First-principles data

Compound; Space group; Functional; Cell volume per atom [A^3/atom]
intermetallic TiRh4; I4/mmm, no. 139; HSE06 hybrid DFT; 14